Relaxed structures from a DFT study of these cases:
- a Si vacancy with added H near the interface of SiO2 on 4H-SiC(11-20)
- a Si vacancy near the interface of SiO2 on 4H-SiC(11-20)

They can include metastable forms and reference structures, such as a clean host or a free molecule. Learned potentials proposed many of the starting structures, and made any amorphous part.

A periodic cell (C80H5O57Si105, charge -3), relaxed in r2SCAN:
247
Lattice="10.6618 0 0 0 10.0772 0 0.455 0.5969 26.1351" pbc="T T T"
C 8.103 2.111 0.513
Si 2.806 0.149 0.621
C 2.826 2.074 0.575
C 6.42 9.516 0.615
Si 8.12 0.207 0.715
Si 4.571 5.185 0.72
C 4.552 7.074 0.654
C 10.049 7.219 0.731
Si 6.344 7.62 0.665
C 1.086 9.51 0.749
Si 1.02 2.63 0.766
Si 6.33 2.721 0.768
C 0.933 4.527 0.767
C 6.338 4.594 0.806
Si 9.919 5.348 0.78
Si 1.174 7.666 0.887
Si 9.02 2.726 2.14
Si 5.449 0.146 2.167
Si 0.127 0.168 2.227
C 5.461 2.035 2.248
Si 3.696 2.665 2.188
C 3.684 4.549 2.229
C 7.27 7.104 2.213
Si 9.047 7.768 2.236
C 3.674 9.613 2.187
C 9.015 9.655 2.221
C 0.12 2.052 2.251
C 9.027 4.618 2.252
Si 1.91 5.158 2.289
Si 7.249 5.22 2.309
Si 3.719 7.709 2.255
C 1.982 7.029 2.363
C 2.792 2.056 3.729
C 8.132 2.085 3.707
C 6.357 9.612 3.717
Si 2.8 0.164 3.754
Si 8.128 0.192 3.764
Si 1.01 2.678 3.8
Si 6.349 2.679 3.787
C 1.016 4.559 3.806
C 6.348 4.569 3.8
Si 4.576 5.195 3.787
Si 9.908 5.209 3.804
C 4.612 7.096 3.767
C 9.915 7.112 3.772
Si 1.036 7.715 3.83
Si 6.38 7.728 3.773
C 1.027 9.606 3.755
Si 0.132 0.166 5.319
Si 5.464 0.164 5.297
C 0.126 2.057 5.315
C 5.461 2.057 5.304
Si 3.682 2.681 5.302
Si 9.014 2.693 5.301
C 3.686 4.571 5.305
C 9.016 4.579 5.305
Si 1.91 5.199 5.349
Si 7.241 5.203 5.343
C 1.921 7.096 5.34
C 7.253 7.101 5.301
Si 3.699 7.72 5.32
Si 9.024 7.73 5.326
C 3.688 9.61 5.284
C 9.012 9.622 5.29
Si 2.795 0.167 6.849
C 2.791 2.059 6.823
C 8.124 2.064 6.824
C 4.584 7.098 6.835
C 9.914 7.103 6.841
C 1.019 9.613 6.842
C 6.35 9.611 6.824
Si 8.128 0.172 6.855
Si 1.012 2.687 6.878
Si 6.348 2.686 6.867
C 1.019 4.574 6.858
C 6.35 4.574 6.854
Si 4.575 5.201 6.867
Si 9.905 5.203 6.865
Si 1.025 7.723 6.882
Si 6.36 7.722 6.86
C 5.453 2.061 8.383
C 10.786 2.065 8.398
Si 3.676 2.688 8.39
Si 9.008 2.7 8.406
C 3.673 4.574 8.373
C 9.029 4.582 8.356
Si 1.898 5.202 8.43
Si 7.255 5.197 8.416
C 1.914 7.102 8.394
C 7.25 7.099 8.374
Si 3.688 7.721 8.392
Si 9.027 7.72 8.407
C 3.681 9.611 8.369
C 9.014 9.61 8.37
Si 5.458 10.246 8.393
Si 10.786 10.251 8.408
C 8.114 2.045 9.91
C 2.785 2.059 9.899
Si 6.354 2.698 9.948
C 1.023 4.58 9.946
C 6.334 4.581 9.912
Si 4.584 5.195 9.928
C 4.587 7.094 9.892
C 9.917 7.102 9.919
Si 6.363 7.718 9.932
C 1.01 9.622 9.93
C 6.342 9.609 9.912
Si 2.785 10.247 9.931
Si 8.12 10.252 9.928
Si 1.004 2.705 9.977
Si 9.887 5.188 9.991
Si 1.021 7.723 9.954
C 8.946 4.543 11.343
Si 3.672 2.695 11.448
C 3.709 4.57 11.434
C 7.271 7.103 11.441
Si 3.695 7.707 11.436
C 3.68 9.6 11.448
C 9.002 9.627 11.447
C 5.449 2.068 11.475
C 10.773 2.096 11.512
Si 9.004 2.763 11.481
Si 1.903 5.196 11.541
Si 7.294 5.185 11.481
C 1.929 7.107 11.457
Si 9.046 7.729 11.478
Si 5.443 10.257 11.465
Si 10.775 10.283 11.492
C 2.741 2.029 12.911
C 4.644 7.037 12.901
C 8.09 2.054 13.003
Si 6.348 2.704 13.045
C 6.368 4.576 13.031
Si 4.595 5.149 13.007
H 9.943 6.097 12.991
C 9.947 7.199 13.016
Si 1.061 7.74 13.015
Si 6.387 7.732 12.961
C 1.004 9.629 13.01
C 6.305 9.631 12.989
Si 2.763 10.248 12.99
Si 8.088 10.248 12.994
Si 1.015 2.822 13.071
C 1.225 4.611 13.071
Si 3.566 2.616 14.426
Si 3.844 7.682 14.394
Si 8.973 2.796 14.459
Si 7.326 5.278 14.529
C 2.072 7.218 14.531
C 7.257 7.168 14.507
Si 9.022 7.705 14.542
C 3.726 9.528 14.476
C 8.984 9.571 14.476
Si 10.69 10.25 14.505
C 5.36 2.05 14.571
C 10.732 2.058 14.573
C 3.736 4.509 14.61
C 8.941 4.574 14.615
Si 1.958 5.308 14.559
Si 5.45 10.233 14.581
H 8.5 9.991 15.364
H 2.893 2.091 15.632
O 0.964 5.089 15.837
O 4.73 7.291 15.753
O 3.049 9.499 15.802
O 5.53 2.728 15.873
O 6.365 5.126 15.897
Si 9.992 5.288 15.867
O 9.701 6.934 15.873
Si 6.282 7.812 15.945
Si 1.771 8.422 15.922
O 0.553 9.487 15.869
O 6.187 9.469 15.85
O 8.518 2.235 16.006
O 0.394 2.432 15.991
Si 4.988 4.306 15.967
Si 9.736 2.811 16.922
O 9.699 4.412 17.278
O 1.677 7.652 17.35
O 4.325 4.578 17.435
O 6.898 7.513 17.449
O 9.758 2.047 18.347
Si 1.736 7.79 18.93
Si 7.147 8.154 18.901
Si 4.553 4.237 18.964
O 8.6 8.892 18.991
O 5.85 9.108 19.184
O 4.137 2.717 19.284
O 3.326 7.971 19.26
O 6.107 4.374 19.384
O 0.648 8.921 19.385
O 3.597 10.374 19.678
O 1.387 6.474 19.831
Si 9.332 2.115 19.877
O 3.682 5.185 19.929
Si 4.393 9.009 19.866
Si 9.84 9.222 19.996
O 7.775 2.467 20.116
Si 3.318 1.745 20.239
O 1.75 2.104 20.232
O 7.175 7.124 20.158
O 9.688 0.669 20.487
Si 6.894 3.708 20.625
O 10.148 3.2 20.762
Si 2.434 5.698 20.795
Si 0.976 3.013 21.316
O 7.759 4.88 21.317
O 9.727 8.404 21.387
O 4.612 8.647 21.434
O 1.661 4.463 21.486
Si 7.176 6.358 21.573
O 3.736 1.797 21.802
O 5.858 3.24 21.762
O 3.025 6.612 22.009
O 5.66 6.34 22.168
Si 4.416 7.356 22.382
Si 5.023 2.217 22.66
O 8.106 7.001 22.735
O 1.023 2.289 22.783
Si 8.989 8.35 22.81
O 5.905 0.921 22.99
O 7.993 9.576 23.131
Si 7.197 0.659 23.924
O 8.085 2.022 23.924
O 4.412 7.872 23.913
O 4.55 2.91 24.031
O 10.049 3.764 24.046
O 10.131 8.276 23.963
Si 0.868 3.123 24.158
O 2.234 4.011 24.335
O 7.601 4.556 24.428
Si 8.65 3.298 24.749
Si 3.647 3.659 25.124
Si 3.966 8.34 25.382
Si 10.302 8.973 25.407
O 6.479 10.468 25.378
O 4.321 5.092 25.526
Si 7.769 5.79 25.502
O 7.447 7.414 25.459
O 0.968 9.95 25.518
O 3.872 9.981 25.473
O 9.149 10.11 25.52
O 0.767 2.443 25.627
H 6.021 2.885 25.732
O 9.381 5.653 25.666
O 2.472 7.739 25.696
H 1.916 5.522 26.034

A periodic cell (C80H5O57Si105, charge -3), relaxed in r2SCAN:
247
Lattice="10.6618 0 0 0 10.0772 0 0.455 0.5969 26.1351" pbc="T T T"
C 8.104 2.112 0.511
Si 2.807 0.15 0.618
C 2.828 2.075 0.573
C 6.42 9.517 0.612
Si 8.121 0.208 0.713
Si 4.573 5.186 0.72
C 4.553 7.076 0.652
C 10.05 7.22 0.729
Si 6.345 7.621 0.663
C 1.087 9.511 0.747
Si 1.022 2.631 0.765
Si 6.331 2.722 0.766
C 0.934 4.528 0.766
C 6.339 4.595 0.804
Si 9.92 5.349 0.779
Si 1.175 7.667 0.885
Si 9.021 2.727 2.139
Si 5.449 0.147 2.166
Si 0.128 0.169 2.225
C 5.462 2.036 2.246
C 0.121 2.053 2.249
Si 3.697 2.666 2.187
C 3.685 4.55 2.229
C 7.271 7.105 2.211
Si 9.048 7.769 2.235
C 3.675 9.614 2.185
C 9.016 9.656 2.218
C 9.028 4.619 2.25
Si 1.911 5.159 2.288
Si 7.249 5.22 2.307
Si 3.72 7.71 2.253
C 1.983 7.03 2.361
C 2.793 2.057 3.727
C 8.132 2.085 3.705
C 6.357 9.613 3.715
Si 2.801 0.165 3.753
Si 8.129 0.192 3.763
Si 1.01 2.678 3.798
Si 6.35 2.68 3.786
C 1.017 4.56 3.805
C 6.348 4.57 3.8
Si 4.577 5.196 3.787
Si 9.908 5.21 3.803
C 4.612 7.097 3.766
C 9.916 7.113 3.77
Si 1.037 7.716 3.828
Si 6.381 7.729 3.771
C 1.028 9.607 3.753
Si 0.132 0.166 5.318
Si 5.465 0.164 5.295
C 0.126 2.057 5.314
C 5.462 2.057 5.303
Si 3.683 2.681 5.3
Si 9.014 2.693 5.299
C 3.686 4.572 5.305
C 9.017 4.579 5.304
Si 1.91 5.2 5.347
Si 7.242 5.203 5.343
C 1.922 7.097 5.338
C 7.253 7.101 5.3
Si 3.7 7.721 5.319
Si 9.025 7.731 5.326
C 3.688 9.611 5.282
C 9.013 9.623 5.288
Si 2.796 0.166 6.848
C 2.791 2.06 6.822
C 8.124 2.064 6.822
C 4.585 7.098 6.834
C 9.914 7.103 6.84
C 1.019 9.614 6.841
C 6.351 9.612 6.823
Si 8.129 0.171 6.854
Si 1.011 2.687 6.876
Si 6.349 2.686 6.865
C 1.018 4.573 6.857
C 6.35 4.574 6.854
Si 4.576 5.202 6.866
Si 9.903 5.206 6.864
Si 1.025 7.724 6.881
Si 6.362 7.723 6.86
C 5.454 2.061 8.381
C 10.786 2.065 8.398
Si 3.678 2.687 8.386
Si 9.006 2.7 8.404
C 3.674 4.574 8.375
C 9.027 4.582 8.356
Si 1.899 5.205 8.421
Si 7.253 5.199 8.418
C 1.916 7.103 8.391
C 7.251 7.099 8.374
Si 3.691 7.722 8.391
Si 9.03 7.719 8.414
C 3.682 9.612 8.368
C 9.015 9.609 8.368
Si 5.461 10.244 8.392
Si 10.785 10.249 8.408
C 8.111 2.041 9.902
C 2.786 2.059 9.898
Si 6.356 2.698 9.944
C 1.024 4.578 9.941
C 6.333 4.58 9.92
Si 4.584 5.202 9.93
C 4.59 7.097 9.893
C 9.921 7.098 9.919
Si 6.375 7.717 9.939
C 1.011 9.62 9.928
C 6.342 9.607 9.91
Si 2.785 10.244 9.93
Si 8.122 10.247 9.929
Si 1.004 2.699 9.972
Si 9.884 5.193 9.99
Si 1.016 7.723 9.952
C 8.958 4.525 11.341
Si 3.679 2.692 11.44
C 3.698 4.57 11.449
C 7.284 7.099 11.441
Si 3.695 7.713 11.437
C 3.682 9.606 11.448
C 8.998 9.625 11.437
C 5.451 2.068 11.472
C 10.773 2.085 11.508
Si 8.999 2.749 11.475
Si 1.92 5.219 11.492
Si 7.311 5.189 11.484
C 1.93 7.111 11.456
Si 9.088 7.695 11.533
Si 5.449 10.254 11.463
Si 10.768 10.265 11.493
C 2.751 2.045 12.909
C 4.65 7.042 12.897
C 8.089 2.046 13.002
Si 6.355 2.702 13.041
C 6.373 4.573 13.026
Si 4.611 5.162 13.003
C 9.97 7.235 13.018
Si 1.012 7.747 13.012
Si 6.402 7.729 12.956
C 1.023 9.648 13.012
C 6.308 9.629 12.986
Si 8.098 10.235 12.993
Si 2.768 10.251 12.989
Si 1.016 2.741 13.067
C 1.179 4.602 13.067
H 10.805 4.986 13.076
Si 3.576 2.611 14.43
Si 3.852 7.692 14.389
Si 8.964 2.781 14.465
Si 7.338 5.284 14.514
C 2.08 7.222 14.527
C 7.27 7.165 14.496
Si 9.057 7.687 14.494
C 3.732 9.537 14.474
C 8.972 9.571 14.493
Si 10.68 10.231 14.505
C 10.728 2.046 14.578
C 5.364 2.051 14.566
C 3.726 4.51 14.593
C 8.944 4.557 14.614
Si 1.988 5.337 14.597
Si 5.46 10.23 14.578
H 8.492 10.01 15.374
H 2.889 2.094 15.63
O 4.742 7.294 15.744
O 0.951 5.082 15.816
O 3.053 9.502 15.799
O 6.193 9.469 15.848
O 5.514 2.735 15.87
O 6.365 5.124 15.878
Si 9.974 5.3 15.866
O 9.693 6.935 15.879
Si 6.301 7.811 15.933
Si 1.775 8.422 15.92
O 0.558 9.485 15.872
O 8.521 2.227 16.017
O 0.399 2.433 15.985
Si 4.986 4.317 15.959
Si 9.743 2.815 16.921
O 9.704 4.416 17.278
O 1.685 7.649 17.347
O 4.321 4.591 17.424
O 6.904 7.509 17.442
O 9.778 2.055 18.348
Si 1.735 7.795 18.927
Si 7.151 8.152 18.893
Si 4.551 4.25 18.956
O 8.601 8.896 18.987
O 5.853 9.104 19.178
O 4.117 2.737 19.277
O 3.323 7.982 19.262
O 6.107 4.373 19.372
O 0.647 8.926 19.379
O 3.616 10.386 19.669
O 1.386 6.479 19.831
Si 9.339 2.12 19.874
O 3.691 5.21 19.918
Si 4.398 9.014 19.863
Si 9.839 9.226 19.992
O 7.78 2.475 20.101
Si 3.318 1.751 20.235
O 1.745 2.092 20.233
O 7.179 7.123 20.151
O 9.686 0.673 20.485
Si 6.895 3.711 20.614
O 10.151 3.203 20.765
Si 2.439 5.704 20.79
Si 0.981 3.012 21.314
O 7.757 4.881 21.309
O 9.729 8.409 21.384
O 4.614 8.652 21.431
O 1.676 4.458 21.473
Si 7.177 6.36 21.567
O 5.86 3.239 21.749
O 3.736 1.804 21.797
O 3.026 6.616 22.007
O 5.662 6.344 22.162
Si 4.418 7.361 22.378
Si 5.024 2.222 22.655
O 8.108 7.003 22.729
O 1.027 2.292 22.783
Si 8.99 8.352 22.806
O 5.904 0.925 22.988
O 7.992 9.576 23.128
Si 7.197 0.661 23.921
O 8.085 2.024 23.922
O 4.415 7.874 23.91
O 4.553 2.918 24.024
O 10.05 3.765 24.044
O 10.131 8.277 23.961
Si 0.869 3.125 24.157
O 2.235 4.014 24.334
O 7.601 4.558 24.426
Si 8.651 3.299 24.747
Si 3.648 3.662 25.121
Si 3.967 8.341 25.38
Si 10.303 8.974 25.404
O 6.479 10.469 25.376
O 4.322 5.095 25.525
Si 7.77 5.791 25.501
O 7.448 7.415 25.457
O 0.969 9.951 25.516
O 3.873 9.982 25.471
O 9.15 10.111 25.518
O 0.768 2.445 25.626
H 6.021 2.887 25.73
O 9.382 5.654 25.665
O 2.474 7.74 25.694
H 1.917 5.523 26.033

A periodic cell (C80H5O57Si105, charge -2, net moment 1 μB), relaxed in r2SCAN:
247
Lattice="10.6618 0 0 0 10.0772 0 0.455 0.5969 26.1351" pbc="T T T"
C 8.106 2.114 0.518
Si 2.808 0.154 0.62
C 2.829 2.077 0.579
C 6.422 9.52 0.616
Si 8.123 0.211 0.715
Si 4.574 5.188 0.72
C 4.554 7.078 0.657
C 10.052 7.222 0.736
Si 6.346 7.624 0.664
Si 1.023 2.633 0.766
Si 6.333 2.725 0.768
C 0.936 4.53 0.772
C 6.34 4.597 0.81
Si 9.923 5.352 0.783
C 1.088 9.513 0.751
Si 1.177 7.669 0.888
Si 9.023 2.729 2.139
Si 5.451 0.15 2.165
Si 0.13 0.171 2.226
Si 3.699 2.668 2.187
C 3.687 4.552 2.234
C 7.273 7.108 2.216
Si 9.05 7.771 2.236
C 3.677 9.617 2.19
C 9.017 9.658 2.224
C 5.464 2.038 2.251
C 0.123 2.055 2.255
C 9.03 4.621 2.261
Si 1.913 5.162 2.289
Si 7.251 5.224 2.308
Si 3.722 7.712 2.253
C 1.985 7.033 2.367
C 2.796 2.06 3.733
C 8.136 2.088 3.713
C 6.36 9.616 3.72
Si 2.803 0.167 3.752
Si 8.131 0.195 3.763
Si 1.014 2.68 3.797
Si 6.353 2.682 3.785
C 1.02 4.562 3.811
C 6.352 4.573 3.806
Si 4.58 5.199 3.785
Si 9.912 5.213 3.808
C 4.614 7.099 3.77
C 9.918 7.115 3.778
Si 1.039 7.719 3.828
Si 6.383 7.732 3.77
C 1.03 9.609 3.759
Si 0.136 0.169 5.316
Si 5.467 0.167 5.293
C 0.13 2.059 5.319
C 5.465 2.06 5.308
Si 3.686 2.684 5.298
Si 9.018 2.694 5.297
C 3.69 4.574 5.31
C 9.021 4.581 5.321
Si 1.915 5.202 5.346
Si 7.244 5.207 5.341
C 1.925 7.099 5.343
C 7.256 7.105 5.305
Si 3.703 7.724 5.316
Si 9.028 7.734 5.324
C 3.691 9.613 5.287
C 9.016 9.625 5.294
Si 2.8 0.169 6.846
Si 8.131 0.173 6.85
C 2.796 2.063 6.827
C 8.127 2.067 6.829
C 4.588 7.101 6.838
C 9.917 7.106 6.848
C 1.022 9.617 6.846
C 6.354 9.616 6.827
Si 1.018 2.688 6.873
Si 6.35 2.688 6.863
C 1.025 4.576 6.865
C 6.355 4.577 6.859
Si 4.579 5.206 6.862
Si 9.912 5.208 6.867
Si 1.032 7.727 6.88
Si 6.363 7.727 6.854
C 5.457 2.064 8.386
C 10.79 2.067 8.4
Si 3.679 2.689 8.387
Si 9.014 2.693 8.395
C 3.687 4.577 8.38
C 9.027 4.58 8.378
Si 1.912 5.207 8.423
Si 7.253 5.207 8.407
C 1.92 7.105 8.397
C 7.254 7.104 8.377
Si 3.696 7.725 8.389
Si 9.03 7.727 8.402
C 3.685 9.615 8.373
C 9.017 9.616 8.375
Si 5.461 10.247 8.389
Si 10.792 10.252 8.405
C 2.787 2.062 9.901
C 8.115 2.057 9.91
Si 6.346 2.692 9.946
C 1.03 4.582 9.944
C 6.356 4.579 9.919
Si 4.589 5.202 9.931
Si 9.917 5.205 9.942
C 4.595 7.099 9.896
C 9.924 7.103 9.92
Si 6.368 7.726 9.93
C 1.013 9.625 9.932
C 6.346 9.615 9.915
Si 2.79 10.248 9.931
Si 8.122 10.249 9.927
Si 1.01 2.7 9.971
Si 1.033 7.73 9.952
Si 3.67 2.696 11.448
C 8.968 4.543 11.381
C 3.713 4.572 11.437
C 7.274 7.103 11.446
Si 3.703 7.715 11.439
C 5.448 2.07 11.477
C 10.772 2.093 11.512
Si 8.995 2.687 11.473
Si 1.916 5.212 11.527
Si 7.241 5.201 11.485
C 1.94 7.112 11.454
Si 9.052 7.724 11.479
C 3.683 9.607 11.452
C 9.003 9.63 11.45
Si 5.444 10.258 11.468
Si 10.783 10.271 11.496
H 9.483 4.871 12.299
C 2.737 2.038 12.912
C 4.646 7.04 12.906
C 8.085 2.049 13.002
Si 6.34 2.701 13.048
C 6.362 4.576 13.031
Si 4.588 5.154 13.014
C 9.958 7.284 13.018
Si 1.072 7.721 13.02
Si 6.386 7.737 12.971
C 1.009 9.627 13.014
C 6.304 9.632 12.993
Si 2.765 10.249 12.995
Si 8.086 10.236 13.003
Si 1.012 2.814 13.076
C 1.213 4.628 13.055
Si 3.564 2.615 14.434
Si 3.848 7.687 14.403
Si 8.968 2.794 14.46
Si 7.315 5.285 14.533
C 2.078 7.218 14.537
C 7.253 7.169 14.513
Si 9.021 7.686 14.549
C 3.725 9.532 14.481
C 8.982 9.566 14.483
Si 10.69 10.242 14.509
C 5.358 2.051 14.573
C 10.726 2.058 14.575
C 3.727 4.509 14.607
C 8.939 4.585 14.573
Si 1.958 5.32 14.563
Si 5.449 10.234 14.589
H 8.496 9.977 15.376
H 2.885 2.087 15.634
O 0.954 5.075 15.819
O 4.734 7.292 15.756
O 3.049 9.499 15.805
O 5.514 2.725 15.875
O 6.361 5.112 15.891
Si 9.986 5.288 15.853
O 9.699 6.928 15.877
Si 1.772 8.421 15.937
O 0.554 9.485 15.87
O 6.189 9.473 15.853
O 8.504 2.251 15.996
O 0.381 2.426 15.99
Si 4.976 4.306 15.98
Si 6.284 7.817 15.961
Si 9.725 2.808 16.928
O 9.674 4.414 17.249
O 4.318 4.583 17.439
O 6.908 7.509 17.45
O 1.673 7.643 17.352
O 9.745 2.053 18.348
Si 1.734 7.79 18.938
Si 7.15 8.15 18.911
Si 4.549 4.244 18.975
O 8.601 8.889 18.99
O 5.85 9.1 19.177
O 4.112 2.732 19.287
O 3.324 7.981 19.253
O 6.107 4.366 19.378
O 0.644 8.922 19.38
O 3.613 10.382 19.674
O 1.387 6.475 19.838
Si 9.328 2.115 19.886
O 3.691 5.21 19.93
Si 4.395 9.01 19.868
Si 9.839 9.22 20
O 7.771 2.466 20.118
Si 3.312 1.745 20.245
O 1.739 2.086 20.236
O 7.176 7.118 20.162
O 9.687 0.668 20.485
Si 6.889 3.707 20.627
O 10.148 3.202 20.761
Si 2.436 5.7 20.802
Si 0.976 3.008 21.318
O 7.755 4.876 21.319
O 9.727 8.403 21.39
O 4.613 8.643 21.432
O 1.673 4.452 21.479
Si 7.175 6.354 21.58
O 3.729 1.798 21.807
O 5.848 3.241 21.758
O 3.022 6.613 22.018
O 5.66 6.339 22.173
Si 4.416 7.356 22.385
Si 5.019 2.216 22.661
O 8.107 6.999 22.739
O 1.02 2.289 22.787
Si 8.99 8.348 22.813
O 5.903 0.921 22.99
O 7.994 9.575 23.135
Si 7.197 0.66 23.922
O 8.085 2.023 23.928
O 4.416 7.876 23.915
O 4.553 2.91 24.035
O 10.133 8.274 23.967
O 10.05 3.769 24.051
Si 0.868 3.124 24.16
O 2.234 4.013 24.34
O 7.6 4.558 24.432
Si 8.651 3.3 24.747
Si 3.648 3.663 25.122
Si 3.968 8.344 25.381
Si 10.305 8.975 25.406
O 6.48 10.471 25.381
O 4.322 5.095 25.53
Si 7.771 5.793 25.503
O 7.451 7.417 25.463
O 0.972 9.95 25.522
O 3.875 9.984 25.477
O 9.154 10.112 25.525
O 0.767 2.445 25.631
H 6.022 2.886 25.735
O 9.382 5.653 25.675
O 2.476 7.74 25.701
H 1.918 5.525 26.038

A periodic cell (C80H5O57Si105, charge -2, net moment 1 μB), relaxed in r2SCAN:
247
Lattice="10.6618 0 0 0 10.0772 0 0.455 0.5969 26.1351" pbc="T T T"
C 8.098 2.114 0.517
Si 2.801 0.153 0.623
C 2.819 2.077 0.581
C 6.415 9.518 0.616
Si 8.116 0.21 0.716
Si 4.566 5.187 0.721
C 4.547 7.077 0.656
C 10.045 7.221 0.735
Si 6.34 7.623 0.665
Si 1.014 2.633 0.769
Si 6.324 2.724 0.769
C 0.928 4.53 0.773
C 6.332 4.596 0.81
Si 9.915 5.351 0.784
C 1.081 9.513 0.754
Si 1.17 7.668 0.889
Si 9.015 2.728 2.142
Si 5.444 0.148 2.167
Si 0.122 0.17 2.228
Si 3.691 2.667 2.189
C 3.679 4.551 2.234
C 7.266 7.106 2.216
Si 9.043 7.77 2.237
C 3.67 9.616 2.191
C 9.01 9.657 2.224
C 5.456 2.037 2.251
C 0.114 2.054 2.257
C 9.022 4.62 2.26
Si 1.905 5.16 2.292
Si 7.243 5.222 2.31
Si 3.714 7.711 2.255
C 1.977 7.032 2.367
C 2.788 2.058 3.734
C 8.127 2.087 3.713
C 6.352 9.614 3.72
Si 2.796 0.166 3.754
Si 8.124 0.194 3.764
Si 1.005 2.679 3.801
Si 6.345 2.681 3.787
C 1.011 4.561 3.814
C 6.343 4.571 3.806
Si 4.571 5.197 3.788
Si 9.903 5.211 3.809
C 4.607 7.098 3.771
C 9.91 7.114 3.777
Si 1.031 7.717 3.83
Si 6.375 7.73 3.771
C 1.023 9.608 3.76
Si 0.128 0.167 5.318
Si 5.46 0.165 5.294
C 0.122 2.058 5.321
C 5.457 2.058 5.309
Si 3.678 2.682 5.301
Si 9.01 2.693 5.3
C 3.681 4.572 5.311
C 9.012 4.58 5.319
Si 7.236 5.205 5.343
C 1.917 7.097 5.345
C 7.248 7.102 5.304
Si 3.694 7.722 5.318
Si 9.02 7.731 5.325
C 3.684 9.611 5.287
C 9.008 9.623 5.294
Si 1.905 5.2 5.351
Si 2.792 0.167 6.847
C 2.788 2.06 6.828
C 8.121 2.065 6.829
C 4.579 7.099 6.839
C 9.909 7.103 6.846
C 1.015 9.614 6.847
C 6.347 9.613 6.827
Si 8.125 0.172 6.851
Si 1.009 2.687 6.877
Si 6.344 2.686 6.864
C 1.014 4.574 6.869
C 6.345 4.574 6.858
Si 4.569 5.202 6.866
Si 9.901 5.205 6.873
Si 1.022 7.724 6.882
Si 6.356 7.724 6.855
C 5.45 2.061 8.387
C 10.784 2.066 8.405
Si 3.673 2.687 8.388
Si 9.006 2.697 8.401
C 3.669 4.574 8.38
C 9.022 4.582 8.379
Si 1.894 5.203 8.433
Si 7.246 5.2 8.411
C 1.91 7.102 8.399
C 7.246 7.1 8.375
Si 3.686 7.722 8.388
Si 9.024 7.72 8.403
C 3.678 9.612 8.373
C 9.012 9.61 8.374
Si 5.455 10.246 8.388
Si 10.785 10.25 8.406
C 8.112 2.047 9.911
C 2.783 2.059 9.905
Si 6.348 2.696 9.942
C 6.329 4.58 9.914
Si 4.575 5.197 9.927
C 4.584 7.095 9.894
C 9.916 7.101 9.922
Si 6.36 7.72 9.924
C 1.009 9.621 9.934
C 6.341 9.611 9.913
Si 2.784 10.245 9.929
Si 8.118 10.251 9.921
Si 1.003 2.702 9.976
C 1.018 4.58 9.961
Si 9.886 5.191 9.999
Si 1.021 7.723 9.952
Si 3.668 2.691 11.447
C 8.94 4.54 11.383
C 3.702 4.568 11.444
C 7.272 7.103 11.437
Si 3.695 7.707 11.434
C 9.003 9.628 11.446
C 5.447 2.067 11.477
C 10.772 2.094 11.519
Si 9 2.745 11.47
Si 1.899 5.196 11.549
Si 7.278 5.188 11.466
C 1.928 7.105 11.463
Si 9.044 7.736 11.466
C 3.68 9.599 11.452
Si 5.441 10.255 11.459
Si 10.779 10.279 11.489
C 2.746 2.027 12.918
C 4.648 7.035 12.9
Si 6.384 7.736 12.947
C 8.083 2.041 12.987
Si 6.34 2.695 13.04
C 6.368 4.572 13.017
Si 4.594 5.15 13.004
H 9.968 6.11 12.96
C 9.953 7.206 13.008
Si 1.074 7.743 13.017
C 1.01 9.627 13.012
C 6.305 9.629 12.987
Si 2.77 10.243 12.993
Si 8.086 10.236 12.983
Si 1.025 2.808 13.073
C 1.22 4.605 13.1
Si 3.574 2.612 14.433
Si 8.99 2.736 14.416
Si 3.855 7.677 14.397
Si 7.297 5.3 14.482
C 2.082 7.212 14.536
C 7.266 7.167 14.495
Si 9.027 7.718 14.525
C 3.732 9.521 14.483
C 8.988 9.575 14.473
Si 10.704 10.233 14.506
C 5.365 2.041 14.574
C 10.737 2.043 14.577
C 3.763 4.507 14.616
C 8.972 4.559 14.582
Si 1.996 5.306 14.572
Si 5.454 10.226 14.58
H 8.499 9.979 15.366
H 2.889 2.097 15.637
O 4.756 7.269 15.746
O 9.724 6.932 15.841
O 3.062 9.488 15.812
O 6.203 9.465 15.844
O 5.521 2.7 15.886
O 1.008 5.076 15.861
O 6.441 5.052 15.875
Si 10.06 5.317 15.856
Si 1.785 8.413 15.936
O 0.563 9.476 15.869
O 8.472 2.306 15.961
O 0.356 2.437 15.995
Si 5.019 4.288 15.976
Si 6.297 7.813 15.952
Si 9.695 2.829 16.912
O 9.633 4.444 17.204
O 1.672 7.63 17.35
O 4.382 4.604 17.433
O 6.931 7.494 17.434
O 9.683 2.095 18.336
Si 1.742 7.789 18.935
Si 7.168 8.128 18.903
Si 4.572 4.265 18.975
O 8.614 8.876 18.981
O 3.325 8.004 19.243
O 5.868 9.073 19.168
O 4.061 2.779 19.29
O 6.13 4.336 19.385
O 0.651 8.917 19.375
O 3.678 10.407 19.642
O 1.403 6.47 19.832
Si 9.324 2.123 19.892
O 3.74 5.273 19.91
Si 4.412 9.014 19.859
Si 9.847 9.217 19.994
O 7.198 7.091 20.148
Si 3.314 1.744 20.239
O 1.729 2.03 20.24
O 7.771 2.447 20.174
O 9.705 0.672 20.456
O 10.167 3.211 20.742
Si 6.888 3.697 20.659
Si 2.466 5.702 20.789
Si 0.992 2.992 21.307
O 7.756 4.868 21.342
O 1.73 4.42 21.431
O 9.732 8.415 21.389
O 4.611 8.65 21.425
Si 7.183 6.353 21.582
O 3.726 1.787 21.802
O 5.825 3.25 21.773
O 3.027 6.613 22.016
O 5.666 6.353 22.167
Si 4.418 7.364 22.385
Si 5.006 2.209 22.671
O 8.115 7.005 22.733
O 1.017 2.297 22.784
Si 8.992 8.357 22.813
O 5.9 0.92 22.989
O 7.993 9.581 23.129
Si 7.193 0.661 23.925
O 8.077 2.026 23.926
O 4.412 7.883 23.912
O 4.532 2.896 24.042
O 10.041 3.768 24.046
O 10.134 8.281 23.966
Si 0.859 3.129 24.161
O 2.225 4.018 24.337
O 7.593 4.56 24.431
Si 8.643 3.301 24.75
Si 3.636 3.662 25.128
Si 3.962 8.346 25.383
Si 10.299 8.977 25.41
O 6.474 10.468 25.379
O 4.316 5.093 25.528
Si 7.764 5.792 25.506
O 7.444 7.416 25.462
O 0.964 9.954 25.524
O 3.868 9.986 25.477
O 9.145 10.113 25.522
O 0.759 2.448 25.631
H 6.014 2.886 25.735
O 9.376 5.652 25.674
O 2.47 7.742 25.7
H 1.911 5.525 26.04
